DFT results

PBEsol gives AlCuPt2 (P4/mmm) a density of states within about 0.4 eV of the Fermi level of 0.209 states/eV per atom.

LDA predicts that LiORb (Pnma) (remark: doubtful: it includes the strain energy of another functional's geometry) has an energy of formation of -1.67 eV per atom.

PET-OMat-S (machine-learned potential) gives Al4As3InP2 (Cm) a lowest optical phonon at the zone centre (negative if imaginary) of 66.89 cm⁻¹.

PBEsol gives a phosphorus dopant on a tellurium site (P_Te) (next to 1 Cu and 2 Pd) in CuPdTe4 (P2/m) (1 of 32 replaced) (remark: doubtful: this method may have relaxed the cell to another structure than the given one) a density of states within about 0.4 eV of the Fermi level of 0.534 states/eV per atom.

r2SCAN predicts that the (001) surface of barite (barium sulfate) (film 3.6 angstroms in thickness) has an ionization potential of 6.67 eV.

PET-OMAD-S (machine-learned potential) gives a tin dopant on a palladium site (Sn_Pd) (site 2 of 2) in D022 Pd3Ta (I4/mmm) (1 of 27 replaced) a substitution energy of 1.06 eV.

r2SCAN gives AgCuInSc (F-43m) a density of states within about 0.2 eV of the Fermi level of 0.361 states/eV per atom and a mean Fermi velocity of 6.274 10⁵ m/s.

r2SCAN gives neutral interstitial lanthanum (La_i) in AuGa7La2 (P-4m2) (30-atom supercell, elemental reference states) (remark: doubtful: the cell, or its vacuum, may be too small for this result) a defect formation energy of 3.63 eV.

SG4 predicts that the (010) surface of Ba2CaWO6 (C2/m) (11.8 Å film) (remark: doubtful: it includes the strain energy of another functional's geometry) has a surface energy of 0.91 J/m².

HSE06 predicts that AgCaSe4SrY (P2/m) has an elastic Debye temperature of 256.7 K.

HSE06 predicts that BrK3O(101) surface (P4/mbm) (film 10.6 angstroms in thickness) has an electron affinity of 0.80 eV.

r2SCAN gives a sheet of HgI2 an ionization potential of 6.72 eV.

r2SCAN predicts that a neutral B interstitial in Mg3Y3AuAgCu (P3) (27-atom cell) has a density of states within about 0.4 eV of the Fermi level of 0.694 states/eV per atom.

r2SCAN predicts that Pb4Se2SnTe3 (Cm) has a lattice constant a of 15.11 Å, a lattice constant b of 4.499 Å and a lattice constant c of 11.02 Å.

r2SCAN gives AlAs3In2(10-10) surface (P6_3mc) (film 10.9 angstroms in thickness) an electron affinity of 4.00 eV.

r2SCAN predicts that BaGa3Mg (I-4m2) (remark: without LO-TO splitting) has a top optical phonon of 232 cm⁻¹.

HSE06 predicts that Cd2S3SeZn2 (Amm2) has a theoretical widest gap near the Fermi level of 2.101 eV and a theoretical gap between filled and empty levels of 2.101 eV.

SCAN+rVV10 predicts that BaSiTe3(100) surface (P-1) (film 16.9 angstroms in thickness) has an ionization potential of 4.87 eV.

SCAN+rVV10 gives CaP2SrZn (Cmc2_1) a theoretical band gap of 1.18 eV.

HSE06 predicts that Au2PtSc4Zn(11-20) surface (R-3m) (film 7.0 angstroms in thickness) has a work function of 3.65 eV.

HSEsol predicts that a tin dopant on an indium site (Sn_In) in In3Pd4 (R-3) (1 of 12 replaced) has a density of states within about 0.4 eV of the Fermi level of 0.263 states/eV per atom.

r2SCAN predicts that neutral interstitial lithium (Li_i) in CaGeLi2 (Fm-3m) (64-atom supercell) has a largest shift of a host atom of 0.531 Å.

PBEsol gives a (100) thin film of silver aluminate (AgAlO2) (with a thickness of about 11 Å) an ionization potential of 5.44 eV.

HISS gives SrCuBi (P63/mmc) a theoretical widest gap near the Fermi level of 0.518 eV and a theoretical gap between filled and empty levels of 0.518 eV.